{"compound": "gaseous SeF", "method": "PBE0-D3(BJ)", "Se-F internuclear separation (center-ligand) [Å]": 1.737, "intrinsic atomic orbital charge on the central Se [e]": 0.44, "Bader charge of the central Se atom [e]": 0.59}
{"compound": "gaseous SeF3⁺", "system": "singlet, cation of: selenium trifluoride", "method": "ωB97X-D3(BJ)", "centre-to-ligand Se–F distance [Å]": 1.651, "F–Se–F valence angle [°]": 97}